Computed values

optB86b-vdW run on AlLiMoOs (110) surface in F-43m, cubic, 10.6 Å thick film finished: D(E) averaged from about 0.2 eV below to about 0.2 eV above EF = 0.653 states/eV per atom
BEEF-vdW run on B2CRh2Sm in I4/mmm, tetragonal finished: D(E) averaged from about 0.2 eV below to about 0.2 eV above EF = 1.163 states/eV per atom, degree of spin polarisation around EF = 66.55 %, largest local magnetic moment (spin contribution) = 5.282 μB
HSE06 run on L21 AlNi2V (110) surface, 4.1 Å thick film finished: D(E) averaged from about 0.2 eV below to about 0.2 eV above EF = 0.410 states/eV per atom
r2SCAN run on Ge6InTe8 in R-3, rhombohedral, 2D sheet, 2-layer finished: D(E) averaged from about 0.2 eV below to about 0.2 eV above EF = 0.525 states/eV per atom
HSE12s run on MgNi2Si2 (100) surface in I4/mmm, tetragonal, 5.7 Å thick film finished: D(E) averaged from about 0.2 eV below to about 0.2 eV above EF = 0.377 states/eV per atom
r2SCAN+D3(BJ) run on Br3Pd in C2/m, monoclinic finished: D(E) averaged from about 0.2 eV below to about 0.2 eV above EF = 0.915 states/eV per atom
HSE06 run on Al2CuMgPd2Y3 (110) surface in Amm2, orthorhombic, 7.5 Å thick film finished: D(E) averaged from about 0.2 eV below to about 0.2 eV above EF = 0.484 states/eV per atom
HISS run on Heusler HfPd2Sn finished: D(E) averaged from about 0.2 eV below to about 0.2 eV above EF = 0.269 states/eV per atom, Fermi velocity averaged over the Fermi surface = 6.903 10⁵ m/s
r2SCAN+D3(BJ) run on Pd5Zn in P-62m, (10-10) surface, 12.3 Å film finished: D(E) averaged from about 0.2 eV below to about 0.2 eV above EF = 1.491 states/eV per atom
BEEF-vdW run on InLu2Ni2, (100) thin film, ~7 Å thick, outermost Lu replaced by La finished: D(E) averaged from about 0.2 eV below to about 0.2 eV above EF = 0.682 states/eV per atom
HSE06 run on LaSc2Rh9 in C2/m, (100) surface, 8.4 Å film finished: D(E) averaged from about 0.2 eV below to about 0.2 eV above EF = 0.450 states/eV per atom
PBEsol run on AlCuNi2 (100) surface in I4/mmm, tetragonal, 7.4 Å thick film finished: D(E) averaged from about 0.2 eV below to about 0.2 eV above EF = 0.553 states/eV per atom
r2SCAN+SOC run on Nb3Rh (110) surface in Fm-3m, cubic, 6.8 Å thick film finished: D(E) averaged from about 0.2 eV below to about 0.2 eV above EF = 1.042 states/eV per atom
r2SCAN+SOC run on Mg2Rh3In in P4/mmm, (110) surface, 8.9 Å film finished: D(E) averaged from about 0.2 eV below to about 0.2 eV above EF = 0.535 states/eV per atom
vdW-DF2 run on Ta7Nb in I4/mmm finished: D(E) averaged from about 0.2 eV below to about 0.2 eV above EF = 1.392 states/eV per atom
r2SCAN run on FeGaPt3 (100) surface in C2/c, monoclinic, 6.5 Å thick film finished: D(E) averaged from about 0.2 eV below to about 0.2 eV above EF = 0.448 states/eV per atom, largest local magnetic moment (spin contribution) = 3.534 μB
HSE06 run on Au6BaGe in R-3m, rhombohedral finished: D(E) averaged from about 0.2 eV below to about 0.2 eV above EF = 0.285 states/eV per atom
HSE06 run on AuZn in P213, (001) surface, 10.0 Å film finished: D(E) averaged from about 0.2 eV below to about 0.2 eV above EF = 0.259 states/eV per atom
LDA run on Mg2Pd3Zn (110) surface in P4/mmm, tetragonal, 8.4 Å thick film (remark: doubtful) finished: D(E) averaged from about 0.2 eV below to about 0.2 eV above EF = 0.368 states/eV per atom
HSE06 run on Fe3Ir in Pmmn, orthorhombic finished: D(E) averaged from about 0.2 eV below to about 0.2 eV above EF = 0.429 states/eV per atom, degree of spin polarisation around EF = -49.06 %, largest local magnetic moment (spin contribution) = 3.118 μB
PBEsol run on CaFeCoC2 in I-4m2, (100) surface, 5.1 Å film finished: D(E) averaged from about 0.2 eV below to about 0.2 eV above EF = 0.526 states/eV per atom
LDA run on AuIn4Ni2 (10-11) surface in R-3m, rhombohedral, 3.6 Å thick film (remark: doubtful) finished: D(E) averaged from about 0.2 eV below to about 0.2 eV above EF = 0.477 states/eV per atom
HISS run on BaP2Pd8 (001) surface in C2/m, monoclinic, 22.5 Å thick film finished: D(E) averaged from about 0.2 eV below to about 0.2 eV above EF = 0.259 states/eV per atom
r2SCAN run on BaCoLa2 (11-20) surface in R-3m, rhombohedral, 4.0 Å thick film finished: D(E) averaged from about 0.2 eV below to about 0.2 eV above EF = 1.340 states/eV per atom
rVV10 run on Se2Ti3 in I4/mmm, tetragonal, 2D sheet, 1L finished: D(E) averaged from about 0.2 eV below to about 0.2 eV above EF = 0.517 states/eV per atom
r2SCAN run on OV (100) surface in P4/nmm, tetragonal, 9.8 Å thick film finished: D(E) averaged from about 0.2 eV below to about 0.2 eV above EF = 0.291 states/eV per atom
SOGGA run on CaS2Y, (110) thin film, parent-cubic {100} orientation, with a thickness of about 11 Å finished: D(E) averaged from about 0.2 eV below to about 0.2 eV above EF = 0.278 states/eV per atom
PBEsol run on Al3CuY2 (11-20) surface in P3m1, trigonal, 8.9 Å thick film finished: D(E) averaged from about 0.2 eV below to about 0.2 eV above EF = 0.777 states/eV per atom
HSE06 run on B4CaNb (11-20) surface in P6/mmm, hexagonal, 6.2 Å thick film finished: D(E) averaged from about 0.2 eV below to about 0.2 eV above EF = 0.324 states/eV per atom
PBEsol run on Mg3Sr4Zn2, (110) thin film, thickness ≈ 8 Å, indices referred to the ordered cell, Cd substituted for the outermost Zn finished: D(E) averaged from about 0.2 eV below to about 0.2 eV above EF = 0.981 states/eV per atom
LDA run on TiV2 in P63/mmc, (10-10) surface, 8.7 Å film finished: D(E) averaged from about 0.2 eV below to about 0.2 eV above EF = 1.542 states/eV per atom
rVV10 run on ScTe3 in Cmcm, orthorhombic, 2D sheet, 1L finished: D(E) averaged from about 0.2 eV below to about 0.2 eV above EF = 0.302 states/eV per atom